First-principles data

When InGaZnO4 (R3m) with Si on 25% of the Zn sites (3.1×10²¹ cm⁻³) (crystal with Ga and Zn in separate layers, periodic array of neutral dopants, at the undoped r2SCAN lattice, no spin-orbit coupling) is calculated with DFT (r2SCAN) (remark: the same calculation in HSE06 missed its lab check), the electron optical mass is 0.884 m₀ and the unscreened free-carrier plasma energy is 3.09 eV.